Calculations on a C atom (in C16H41HfN4; bonded to 2 H, N and C; C-N 1.49 Å, C-C 1.51 Å; one of 3 alike) of reacted Hf(NEt2)4 (turned into C16H41HfN4 (with H from the slab, on O)) on amorphous SiO2 with 4.1 OH per nm² (coverage 0.34 per nm²) with HSE06 ΔSCF on r²SCAN+rVV10 geometries (remark: its lab check passed, but had no case like this; one small patch, and a learned potential made the glass; the surface is metastable, as it has a lower form; other products may be lower) yield a core-level C 1s binding energy (from the vacuum level of the adsorbate-free surface, calibrated to one measured line) of 291.56 eV.